Computed values

[PET-OMat-S (machine-learned potential)] Mn3InC in Pm-3m: volume per atom = 12.0 Å^3/atom
[DD-PBE0] ordered MgS0.5Se0.5 in P-4m2, uniaxial strain ∥ [001]: -1.2%: calculated E_g (direct) = 4.380 eV
[r2SCAN meta-GGA] Sr2Cu3Ge in R-3m: DOS within ~0.2 eV of E_F = 0.455 states/eV per atom, G_VRH = 25.71 GPa, E_Hill = 67.38 GPa, C11 = 102.3 GPa, C12 = 39.07 GPa, C13 = 41.32 GPa
[r²SCAN+D3(BJ)] Bi4Se4IBr3 in Cm: volume per atom = 33.2 Å^3/atom
[DFT (PBEsol)] Y3Sb2S in P-3m1: volume per atom = 25.7 Å^3/atom
[r²SCAN+SOC] TiRuRhAl in F-43m (remark: doubtful: the gap is so narrow that the bands may be crossed or inverted): calculated E_g (direct) = 0.080 eV
[r2SCAN meta-GGA] Mn2InGa2 in Cmmm (remark: not the ground state; doubtful): G_VRH = 26.63 GPa, E_Hill = 70.57 GPa, polycrystalline Poisson's ratio ν (Hill average) = 0.325, longitudinal acoustic velocity (polycrystalline average) = 3.793 km s⁻¹, polycrystalline shear wave velocity = 1.930 km s⁻¹, Debye temperature from elastic constants = 250.8 K
[HSE06 hybrid DFT] Cs2GeF2Cl4 in I4/mmm: calculated bandgap = 4.56 eV
[SevenNet-0 (machine-learned potential)] NaRb2TlBr6 in R-3 (remark: doubtful: the cell is unstable against strain in DFT): G_VRH = 5.61 GPa, E_Hill = 14.87 GPa, C11 = 24.96 GPa, C12 = 13.89 GPa, C13 = 9.49 GPa, C33 = 16.58 GPa
[r2SCAN meta-GGA] BiSeO in I4/mmm: calculated bandgap = 0.63 eV
[PBEsol+DMFT] Hf2TaVS4Se4 in C2/m: maximum PM-phase persistent d-shell moment = 1.961 μB, largest instantaneous d-electron local moment = 2.385 μB, quasiparticle mass enhancement 1/Z = 3.536
[BLYP] Zr2GaC in R3m: volume per atom = 17.8 Å^3/atom